1. LuAlC in P21/m: PBEsol average DOS within approximately ±0.4 eV of the Fermi level 0.140 states/eV per atom, Voigt–Reuss–Hill shear modulus 92.64 GPa, VRH Young's modulus 218.4 GPa, ν<sub>VRH</sub> 0.179, polycrystalline longitudinal elastic wave velocity v<sub>l</sub> 5.475 km/s, S-wave velocity of the polycrystalline material 3.424 km/s
2. NbW2Mo in F-43m, (110) surface, 4.5 Å film: PBEsol E<sub>surf</sub> 3.14 J/m^2
3. AgAu<sub>4</sub>Pd<sub>4</sub>, thin (100)-oriented layer, ~8 Å thick, indexed on the ordered crystal's axes, outermost Au replaced by Li: HSE06 work function 3.60 eV
4. (100) tetragonal PtV<sub>7</sub> surface in #139, 4.2 Å thick: r²SCAN+SOC average DOS within approximately ±0.2 eV of the Fermi level 1.541 states/eV per atom
5. monoclinic Bi<sub>4</sub>Ca<sub>2</sub>MgZn in #5, Ga<sub>Zn</sub> center, 1-in-4 replacement: r2SCAN a-axis lattice constant 6.393 Å, b-axis lattice constant 6.394 Å, lattice parameter c 11.80 Å, mean distance between the dopant and its 8 nearest neighbours 3.095 Å, ΔV<sub>atom</sub>/V<sub>atom</sub> 0.753 %
6. (101) rutile-type IrO<sub>2</sub> surface, 12.9 Å thick: r²SCAN+D3(BJ) average DOS within approximately ±0.2 eV of the Fermi level 0.507 states/eV per atom
7. (100) tetragonal LiO<sub>6</sub>RuSr<sub>2</sub> surface in #87, 10.9 Å thick: r2SCAN average distance from each atom to its closest neighbor 1.996 Å, distance between the top and bottom atomic planes of the slab 10.25 Å, shortest interatomic contact 1.765 Å
8. orthorhombic AuCa<sub>8</sub>Pd<sub>5</sub>Zn<sub>2</sub> in #42: MACE-MPA-0 (machine-learned potential) E<sub>f</sub> -0.63 eV per atom
9. MgBeZnTe3 in P3m1, neutral Te vacancy (next to 3 Be and 1 Zn), 24-atom cell, from the pure elements: PBEsol formation energy E<sub>f</sub> 3.39 eV
10. monoclinic Cd<sub>3</sub>Se<sub>3</sub>Te<sub>2</sub>Zn<sub>2</sub> in #8: r2SCAN cell volume per atom 28.6 A^3/atom
11. monoclinic Cd<sub>4</sub>STe<sub>4</sub>Zn in #8, Br<sub>Te</sub> center (site 2 of 4), 1-in-12 replacement: r2SCAN (remark: doubtful) substitution energy E<sub>sub</sub> 0.50 eV
12. tetragonal AlIn<sub>2</sub>Mg<sub>9</sub> in #123, neutral Al<sub>In</sub> center, cell size N<sub>atoms</sub> = 48: r²SCAN+SOC average DOS within approximately ±0.4 eV of the Fermi level 0.384 states/eV per atom
13. (001) monoclinic Ta<sub>10</sub>W surface in #12, 6.2 Å thick: HSE03 work function 3.74 eV
14. FeCo4PdPt5Cu in Pm: PBEsol E<sub>f</sub> -0.08 eV per atom
15. (11-20) rhombohedral CsS<sub>2</sub>Yb surface in #166, 7.9 Å thick: PBEsol (remark: 4f levels left out) IP 4.29 eV
16. FrLi2P in Pmmn: PBEsol (remark: doubtful) m<sub>h</sub>* (harmonic average over directions) 0.464 m₀
17. (10-10) hexagonal Ag<sub>2</sub>S<sub>6</sub>SeV<sub>3</sub> surface in #189, 4.7 Å thick: LDA (remark: doubtful: it includes the strain energy of another functional's geometry) E<sub>surf</sub> 1.34 J/m^2
18. Au7Ag2 in P-31m, (0001) surface, 14.2 Å film: PBEsol average DOS within approximately ±0.2 eV of the Fermi level 0.280 states/eV per atom
19. (001) monoclinic Nb<sub>2</sub>TaW<sub>8</sub> surface in #12, 20.6 Å thick: LDA work function 4.15 eV
20. Ba3In2Bi4 in C2/m, (010) surface, 9.8 Å film: optB88-vdW (remark: doubtful: it includes the strain energy of another functional's geometry) E<sub>surf</sub> 0.58 J/m^2
21. orthorhombic Ga<sub>8</sub>Mg<sub>2</sub>Ni in #65, Al<sub>Ga</sub> center (site 2 of 3), 1-in-24 replacement: HISS average DOS within approximately ±0.4 eV of the Fermi level 0.287 states/eV per atom
22. tetragonal Ca<sub>3</sub>N<sub>6</sub>W<sub>2</sub> in #139: PBEsol stiffness matrix element C33 211.3 GPa, stiffness matrix element C44 51.14 GPa, ν<sub>VRH</sub> 0.297, polycrystalline longitudinal elastic wave velocity v<sub>l</sub> 6.141 km/s, S-wave velocity of the polycrystalline material 3.300 km/s, Debye temperature Θ<sub>D</sub> from the average sound velocity 462.9 K
23. monoclinic Gd<sub>5</sub>O<sub>12</sub>V<sub>2</sub> in #5: PBEsol computed largest energy gap near the Fermi level 0.798 eV, computed energy of the lowest unoccupied state relative to the highest occupied state 0.492 eV
24. tetragonal FrInO<sub>2</sub> in #122, neutral V<sub>Fr</sub> center, 32-site supercell, all Δμ = 0 relative to the elemental phases: SOGGA (remark: doubtful: it includes the strain energy of another functional's geometry) formation energy E<sub>f</sub> 3.55 eV
25. (010) orthorhombic MoO<sub>8</sub>TiV<sub>2</sub> surface in #71, 9.8 Å thick: PBEsol computed energy gap 0.00 eV
26. (11-20) rhombohedral C<sub>4</sub>HfNbTa<sub>2</sub> surface in #160, 6.3 Å thick: HISS computed energy gap 0.00 eV
27. Ag3Cu7 in P4/mmm, (101) surface, 11.2 Å film: LDA work function 4.72 eV
28. orthorhombic LiMnO<sub>2</sub> in #70, neutral Li<sub>Mn</sub> center, cell size N<sub>atoms</sub> = 32: r²SCAN+rVV10 net spin magnetisation per cell 4 μ_B, max. atomic spin moment m<sub>s</sub> 3.366 μ_B
29. tetragonal Au<sub>2</sub>InZr<sub>3</sub> in #123, Ti<sub>Zr</sub> center (next to 4 Au, 4 In and 4 Zr), 1-in-12 replacement: r2SCAN average DOS within approximately ±0.4 eV of the Fermi level 0.885 states/eV per atom
30. (010) monoclinic Co<sub>2</sub>O<sub>7</sub>P<sub>2</sub> surface in #14, 14.5 Å thick: r2SCAN (remark: not the ground state) conduction band minimum below the vacuum level 4.73 eV
31. (100) tetragonal CdLiPSe<sub>4</sub> surface in #82, 15.4 Å thick: HISS+SOC computed E<sub>g</sub> (direct) 3.350 eV
32. Ca3Ni7Si2 in C2/m, La substituting for Ca (16-fold site), 1 in 9: HSE06 average DOS within approximately ±0.4 eV of the Fermi level 0.364 states/eV per atom